We ran HSEsol on a sheet of WSe2 and found that its calculated energy gap is 1.98 eV.